hexagonal BaVSe3, +2% (0001) biaxial strain
functional: GGA-PBE
lattice strain perpendicular to the (0001) planes: -1.033 %

In3GaSe3S (P3m1), +3% (0001) biaxial strain
functional: PBE+D3(BJ)
lattice strain perpendicular to the (0001) planes: -2.604 %

KBiTe2 (R-3m), -0.8% (0001) biaxial strain
functional: GGA-PBE
lattice strain perpendicular to the (0001) planes: 0.681 %

In6P2As3Sb (P3m1), +2% biaxial strain in the (0001) plane
functional: r²SCAN
lattice strain perpendicular to the (0001) planes: -2.015 %